Simulation summary

| Crystal | Space group | Case | Theory | Remark | Result |
|---|---|---|---|---|---|
| hydroxylated m-HfO2(-111) slab with 2.3 singly coordinated and 2.3 bridge-bonded OH groups per nm² of surface | - | C atom (bonded to 2 H and 2 C; one of 2 alike) of intact adsorbed BuSH, areal coverage of 0.76 per square nanometer | PBEsol ΔSCF on r2SCAN+rVV10 geometries | not checked against measurements | core-level C 1s binding-energy shift (relative to C bonded to 2 H and 2 C in gaseous BuSH, 1.52 and 1.53 Å from its heavy neighbours) -0.88 eV |
| clean W(110) | - | C atom (in C5MoO5; bonded to O and Mo; one of 3 alike) of the adsorbed product of the step Mo(CO)6 → Mo(CO)5* + CO*, areal coverage of 0.88 per square nanometer | RPBE ΔSCF on r2SCAN+rVV10 geometries | not checked against measurements; the product may have lower forms | chemical shift ΔE_b of the C 1s photoelectron line after adding the work function of the surface without adsorbates, taking C attached to O and Mo in gas-phase Mo hexacarbonyl as zero -2.68 eV |
| amorphous SiO2 with 4.1 OH groups/nm² | - | C atom (in a molecule with no bond to the surface; bonded to H, 2 C and Hf; one of 10 alike) of intact adsorbed HfCp2Me2, areal coverage of 0.69 per square nanometer | PBEsol ΔSCF on r2SCAN+rVV10 geometries | not checked against measurements; one small patch, and a learned potential made the glass; the surface is metastable, as it has a lower form | core-level C 1s binding-energy shift (relative to C bonded to H, 2 C and Hf in gaseous HfCp2Me2) -0.41 eV |
| HfZrO4 | Pc, No. 7 | F-C pair (F(O)–C(O)), polar orthorhombic phase, Hf and Zr in alternate (001) planes, charge -3, on the O site with 2 Hf at 2.12 to 2.24 Å and 2 Zr at 2.15 to 2.26 Å and the O site with 2 Hf at 2.04 to 2.13 Å and 1 Zr at 2.17 Å, atom: C with 2 Hf at 2.10 to 2.11 Å, 2 Zr at 2.11 to 2.13 Å and 3 O at 2.66 to 2.72 Å, part of the defect | r2SCAN ΔSCF | such values missed their lab check | C 1s core-level binding energy shift relative to substitutional C on the O site in charge state -2 -0.02 eV; initial-state C 1s binding-energy shift with respect to the C_O defect with charge -2 0.02 eV; core-hole screening contribution to the C 1s binding-energy shift with respect to substitutional C_O with charge -2 -0.04 eV |
| clean RuAl(110) | - | C atom (bonded to 3 H and N; one of 6 alike) of intact adsorbed Al(NMe2)3, areal coverage of 1.00 per square nanometer | RPBE ΔSCF on r2SCAN+rVV10 geometries | not checked against measurements | core-level C 1s binding-energy shift (relative to C bonded to 3 H and N in gaseous Al(NMe2)3, after adding the adsorbate-free surface's work function) -0.93 eV |
| clean (0001)-oriented α-Al2O3 surface | - | C atom (in C2H5Zn; bonded to 2 H, C and Zn) of reacted ZnEt2 (split into C2H5Zn (on O) and C2H5 (on Al)), areal coverage of 0.73 per square nanometer | r2SCAN ΔSCF on r2SCAN+rVV10 geometries | not checked against measurements; other products may be lower | core-level C 1s binding-energy shift (relative to C bonded to 2 H, C and Zn in gaseous ZnEt2) -0.65 eV; initial-state part of the C 1s shift (relative to C bonded to 2 H, C and Zn in gaseous ZnEt2) 0.23 eV; final-state (screening) part of the C 1s shift (relative to C bonded to 2 H, C and Zn in gaseous ZnEt2) -0.88 eV |
| hydroxylated β-Ga2O3(010) surface with 5.8 terminal and 5.8 bridging OH groups per nm² | - | C atom (in C2H6Ga; bonded to 3 H and Ga; one of 2 alike) of the adsorbed product of the step O-H* + GaMe3 → O-GaMe2* + CH4, areal coverage of 0.73 per square nanometer | HSE06 ΔSCF on r2SCAN+rVV10 geometries | not checked against measurements; the product may have lower forms | shift in carbon 1s binding energy from that of carbon bonded to 3 H and Ga in trimethylgallium vapour -1.06 eV |
| Ru(0001), with a quarter layer of O in hcp hollows (2×2) | - | C atom (in C7H9; bonded to H and 2 C, and to Ru of the surface; C-C 1.46 Å, C-surface Ru 2.15 Å) of the adsorbed product of the step Ru(EtCp)2 → Ru(EtCp)* + EtCp*, coverage 0.99 per nm² | PBEsol ΔSCF on r2SCAN+rVV10 geometries | not checked against measurements; the product may have lower forms | C 1s core-level shift (CLS), vacuum-aligned by adding the adsorbate-free surface's work function, referenced to C bonded to H, 2 C and Ru in an isolated Ru(EtCp)2 molecule (heavy-neighbour distances 1.43, 1.43 and 2.18 Å) -0.78 eV |
| bare Ir(111) | - | C atom (in CH3; bonded to 3 H, and to Ir of the surface) of the adsorbed product of the step SiMe3* → SiMe2* + Me* (earlier: SiMe3(NMe2) dissociates at its bond to NMe2), coverage 0.98 per nm² | RPBE ΔSCF on r2SCAN+rVV10 geometries | not checked against measurements; the product may have lower forms | C 1s core-level shift vs. C bound to 3 H and Si in gas-phase DMATMS after adding the work function of the adsorbate-free surface -1.40 eV |
| clean TiN(100) | - | C atom (bonded to 3 H and C; one of 2 alike) of intact adsorbed tricarbonyl(2,3-dimethylbutadiene)ruthenium, areal coverage of 0.86 per square nanometer | RPBE ΔSCF on r2SCAN+rVV10 geometries | not checked against measurements; the hole is probably overscreened in this small cell; a charge-transfer final state, so the main line may lie higher | core-level C 1s binding-energy shift (relative to C bonded to 3 H and C in gaseous Ru(dmbd)(CO)3, after adding the adsorbate-free surface's work function) -2.33 eV |
| bare NiSi(010), in the setting Pnma, whose b is the shortest axis | - | C atom (in C8H13Pt; bonded to 3 H and C) of reacted Pt(MeCp)Me3 (split into C8H13Pt (on Si) and CH3 (on Si)), coverage 0.89 per nm² | RPBE ΔSCF on r2SCAN+rVV10 geometries | not checked against measurements; the thin slab distorts; the surface is metastable, as it has a lower form; other products may be lower; the hole is probably overscreened in this small cell; a charge-transfer final state, so the main line may lie higher | core-level C 1s binding-energy shift (relative to C bonded to 3 H and C in gaseous Pt(MeCp)Me3, after adding the adsorbate-free surface's work function) -0.33 eV |
| SiO2/4H-SiC(11-20) stack | - | C atom (bonded to 1 C at 1.31 Å and 2 Si at 1.83 to 1.84 Å; bonded to the added C; 6.4 Å into the 4H-SiC from the interface) at interstitial C (charge +1; spin moment 1 μB; 7.3 Å into the 4H-SiC from the interface) in a stack | r2SCAN ΔSCF on HSE06 geometries | atoms' shifts narrowly missed their lab check; one small model of the interface; the mean of any spin-split line | C 1s core-level shift relative to the mean binding energy inside defect-free 4H-SiC 0.84 eV |